[r²SCAN] triclinic manganese vanadium oxide Mn3V3O8 (space group No. 1): mean atomic volume = 11 Å³ per atom
[r²SCAN] trigonal Pd-Ag-Au compound PdAg4Au7 (space group No. 164): magnetic moment per atom = 0.0 μB per atom